Simulation summary

| Formula | Symmetry | System | Functional | Remark | Result | experimental value |
|---|---|---|---|---|---|---|
| wurtzite CdSe | P63mc | - | AM05 | - | calculated bandgap energy 0.6 eV | band gap 1.74 eV (α, 298 K) |
| KYPo2 | P63/mmc | - | DFT-PBEsol | - | static relative permittivity 15 | - |
| NiPtSn2 | P-3m1 | on the lattice of NiPtBi2 | DFT (LDA) | - | N(E) within ~0.2 eV of EF 0.483 states/eV per atom; mean Fermi speed 7.815 10⁵ m/s | - |
| AgAuSn₈ | C222, No. 21 | - | SevenNet-0 (machine-learned potential) | - | bulk elastic modulus 47 GPa | - |
| Hf₄Ru | I4/m, No. 87 | - | optPBE-vdW | - | average volume per atom 20 Å³ per atom | - |
| Ti₂Sn₂Te₃SSe₄ | P1, No. 1 | +2.4% shear strain between [010] and [001] | PBEsol0 | - | calculated bandgap energy 1.6 eV | - |
| LuO₃ | Cmcm, No. 63 | -2% biaxial strain in the (001) plane | DFT-HSE06 | - | calculated bandgap energy 0.0 eV | - |
| rutile (TiO₂) | - | +3.6% shear strain between [110] and [001] | LDA (VWN) | - | calculated direct gap Eg,dir 1.778 eV | unstrained TiO2 (rutile, P42/mnm): smallest direct gap 3.2 eV |
| TaTi₂Fe₃Co₃Si₃ | Imm2, No. 44 | - | TM | - | N(E) within ~0.4 eV of EF 0.423 states/eV per atom; spin polarization near EF 93.87 %; maximum atom-resolved spin moment 0.821 Bohr magnetons | - |
| SrPd₂In | P6₃/mmc, No. 194 | +1% uniaxial strain along [11-20], other dimensions held | PET-OMat-S (machine-learned potential) | - | E(ε) − E(0) 0.787 meV per atom; longitudinal stress in uniaxial tension (+) or compression (−) 1.032 GPa | - |
| In₂GaAlAs₄ | Pm, No. 6 | - | DFT (LDA) | doubtful: it includes the strain energy of another functional's geometry | mixing energy relative to In₃AlAs₄ and Ga₃AlAs₄ in the Amm2 structure 14.60 meV per atom | - |
| Ru | R3̄m, No. 166 | - | DFT-r2SCAN | - | electrical resistivity at 300 K 12 μΩ cm | Ru (hexagonal, P63/mmc): resistivity 7.6 μΩ cm (298 K) |
| Ga₃AlAs₄ | R3m, No. 160 | - | PET-OMAD-S+D3(BJ) (machine-learned potential) | - | average volume per atom 22 Å³ per atom | - |
| Rb₃Ag₃Sb₂ | R3̄m, No. 166 | - | PET-MAD-S 1.6 (machine-learned potential) | - | bulk elastic modulus 18 GPa | - |
| primitive-mixed CuAu Cu₂ZnSnS₄ | - | -3.6% biaxial strain in the (001) plane, other dimensions held | PET-OMAD-S (machine-learned potential) | - | lowest optical phonon frequency at Γ (imaginary shown as negative) 47.46 1/cm | - |
| Cd₅S₄Se | Cm, No. 8 | - | DFT-PBEsol | - | formation energy from the elements -0.6 eV/atom | - |
| Cd2Be2S3Se | Amm2 | - | DFT (LDA) | doubtful: it includes the strain energy of another functional's geometry | formation energy from the elements -0.8 eV/atom | - |
| LaGd3Y4Bi4 | C2/m | - | DFT-HSE06 | - | average volume per atom 30 Å³ per atom | - |
| Hf₂ZrTi₃N₆ | C2/m, No. 12 | +1.6% uniaxial strain along [100], other dimensions held | DFT-PBEsol | - | N(E) within ~0.4 eV of EF 0.389 states/eV per atom; E(ε) − E(0) 3.974 meV per atom; longitudinal stress in uniaxial tension (+) or compression (−) 7.464 GPa | - |
| In₃GaN₃Sb | R3m, No. 160 | - | r2SCAN+SOC | - | average volume per atom 18 Å³ per atom | - |
| MgTiN₂ | R3̄m, No. 166 | +3% biaxial strain in the (0001) plane | DFT-HSE06 | - | calculated direct gap Eg,dir 2.501 eV; E(ε) − E(0) 29.39 meV per atom; direction-averaged in-plane stress σip (positive for tension) 16.05 GPa | - |
| NbPd₂Al | P4/mmm, No. 123 | - | DFT (LDA) | - | average volume per atom 15 Å³ per atom | - |
| Ti₂Sn | P6₃/mmc, No. 194 | +3% biaxial strain in the (0001) plane | DFT-HSE06 | without LO-TO splitting | highest Γ-point phonon frequency 302 1/cm | - |
| Cu₃Te₂ | R32, No. 155 | on the lattice of Pd3Te2 | revTPSS | - | N(E) within ~0.2 eV of EF 0.761 states/eV per atom | - |